Compound & Space group & Method & Result \\
\hline
MnNi8 & I4/mmm & r2SCAN & mean Bader charge (Mn) 0.69 e; mean Bader charge (Ni) -0.09 e \\
Ba$_{10}$MnRu$_4$O$_{20}$ & I4/mmm & r2SCAN+U & mean Bader charge (Ba) 1.55 e; mean Bader charge (Mn) 1.88 e; mean Bader charge (Ru) 1.82 e; mean Bader charge (O) -1.23 e \\
SrCaAg$_2$ & P4/mmm & r2SCAN & mean Bader charge (Sr) 1.28 e; mean Bader charge (Ca) 1.34 e; mean Bader charge (Ag) -1.31 e \\
Cu$_2$GeS$_3$ & Cmc2$_1$ & r2SCAN & mean Bader charge (Cu) 0.55 e; mean Bader charge (Ge) 1.32 e; mean Bader charge (S) -0.81 e \\
Gd$_2$CoGa$_8$ & P4/mmm & r2SCAN & mean Bader charge (Gd) 1.30 e; mean Bader charge (Co) -0.56 e; mean Bader charge (Ga) -0.26 e \\
Sc4PdGa & Cm & r2SCAN & mean Bader charge (Sc) 1.04 e; mean Bader charge (Pd) -2.34 e; mean Bader charge (Ga) -1.84 e \\
GaHf$_5$S$_8$ & C2/m & r2SCAN & mean Bader charge (Ga) 0.59 e; mean Bader charge (Hf) 1.96 e; mean Bader charge (S) -1.30 e \\
Y$_3$Ag$_2$ & I4/mmm & r2SCAN & mean Bader charge (Y) 1.20 e; mean Bader charge (Ag) -1.70 e \\